{"formula": "GaN (gallium mononitride)", "case": "Al incorporated on the Ga sublattice complexed with Mn incorporated on the Ga sublattice, charge +1, spin 3/2, about C1 symmetry, nucleus: Ga with 4 N at 1.94 to 2.00 Å, 3.2 Å from the atom with the most spin", "xc": "HSE06", "remark": "the isotropic part lacks core polarization", "⁶⁹Ga A-tensor eigenvalue of least magnitude [MHz]": 24.9, "intermediate-magnitude principal value of the ⁶⁹Ga hyperfine tensor [MHz]": 25.2, "gallium-69 hyperfine parameter along the principal axis of strongest coupling [MHz]": 29.1}
{"formula": "monoclinic gallium sesquioxide", "case": "K incorporated on the Ga sublattice, charge -1, spin 1/2, on the Ga site with 6 O at a mean 2.00 Å, about C1 symmetry, nucleus: Ga with 4 O at 1.83 to 1.85 Å, 2.91 Å from the atom with the most spin", "xc": "HSE06", "remark": "this charge is never the stable one; the isotropic part lacks core polarization", "⁶⁹Ga A-tensor eigenvalue of least magnitude [MHz]": -12.6, "intermediate-magnitude principal value of the ⁶⁹Ga hyperfine tensor [MHz]": -13.5, "gallium-69 hyperfine parameter along the principal axis of strongest coupling [MHz]": -14.3}